Simulation summary

1. InAu2Ca (space group Fm-3m): HSE06 hybrid DFT density of states N(E) averaged over approximately EF ± 0.2 eV 0.317 states/eV per atom, mean Fermi speed 11.95 10⁵ m/s